DFT results

Crystal  Space group  Theory  Remark  E$_{mix}$ (ref. AgHgTeI and AuHgTeI, both Pmma) [meV per atom]
AgAu3Hg4Te4I4  Pm  GGA-PBEsol  doubtful: the cell and its end members may not have kept one structure  -6.741